Computed values

## α-quartz SiO$_{2}$(0001) surface with 9.7 geminal OH groups per nm², etch step (*O)SiCl3 + HCl(g) + H2O(g) → *OH + H2O(g) + SiCl4(g) (HCl breaking the last Si-O back bond, with H2O as the proton's relay; once the site has reacted with 1 HCl), 1.44 nm² slab model
HSE06-D3(BJ)//r²SCAN+rVV10 with a CCSD(T) cluster correction results
remark: not checked against measurements; a proton is already shared or passed in the adsorbed state
pre-reaction coadsorption energy of the two molecules (negative values indicate binding): -0.88 eV